Simulation summary

When PdIn<sub>2</sub>Br<sub>4</sub>Cl<sub>2</sub> in I4/mmm, tetragonal (-1% axial strain in the [001] direction) is calculated with GGA-PBEsol, the E(ε) − E(0) is 0.139 meV/atom and the uniaxial stress (tension positive) is -0.124 GPa.
We ran PET-OMat-S (machine-learned potential) on InAuAs<sub>2</sub> in C2/m, monoclinic ((001) in-plane biaxial strain of -1.6%) and found that its E(ε) − E(0) is 3.659 meV/atom and its avg. in-plane stress (+ = tension) is -1.549 GPa.